## hydroxylated monoclinic ZrO2(-111), with 4.5 bridging OH per nm², surface Zr atom (bonded to 6 O, and to N of the adsorbate; 1.5 Å below the adsorbate-free surface's top heavy atom) beside the adsorbed product of the step O-Zr(NMe2)3* + H2O → O-Zr(NMe2)2(OH)* + HNMe2 (earlier: Zr(NMe2)4 binds at O-H and loses NMe2 as HNMe2), coverage 0.75 per nm²
r2SCAN ΔSCF on r2SCAN+rVV10 geometries results
remark: its lab check passed, but had no case like this; its calibration, in a metal, may not carry over; the product may have lower forms; less sure for a transition metal in a compound
core-level Zr 3d5/2 binding energy (from the vacuum level of the adsorbate-free surface, calibrated to one measured line): 186.02 eV